Formula & Method & Remark & Result \\
\hline
Fm-3m CoSi2(111) on R-3m RbSmO2(0001) & r²SCAN+rVV10 with HSE06 band edges & this method failed a lab check: a barrier's change between two metals on one substrate; 4f levels left out & n-type Schottky barrier 4.21 eV; p-type Schottky barrier 0.677 eV \\
Ag₃PS₄ (110) [Pmn2₁]/TiP₂S₆ (110) [Fdd2] interface & r²SCAN+rVV10 with HSE06 band edges & - & valence-band edge of Ag₃PS₄ above that of TiP₂S₆ 1.09 eV; conduction-band edge of Ag₃PS₄ above that of TiP₂S₆ 1.06 eV \\